Calculations on O_{i}-F_{C} in 4H-SiC [P6_3mc, No. 186] (4H structure, net charge 0, Cs-symmetric geometry) with RPBE at r²SCAN's lattice yield a mean distance from O to 2 Si neighbours (for the defect's O, 96-site cell, one k-point) of 1.654 Å and a mean distance from F to 2 Si neighbours (for the defect's F, 96-site cell, one k-point) of 1.789 Å.